low-density a-InGaZnO<sub>4</sub> (ρ = 5.53 g/cm³), O atom (bonded to 3 In and 1 Ga; 3.15 Å from the defect) at interstitial H (charge -1; as a hydroxyl; nearest metals Ga at 2.4 Å, In at 2.8 Å, In at 2.8 Å, Ga at 2.9 Å and Zn at 2.9 Å)
functional: DFT-r2SCAN
remark: not checked against measurements; a learned potential made the glass; it may ionize in a larger cell; metals trap two of the electrons, and in HSE06 such forms are almost never as stable as charge +1; includes a lasting rearrangement of the glass; without the cell's charged background, about 0.2 eV higher per unit of positive charge; with the core hole its sign may differ
O 1s BE shift (initial state only) vs. mean O BE of the defect-free film: -0.07 eV
initial-state O 1s core-level shift (CLS) from the same atom's binding energy in the pristine structure: 0.10 eV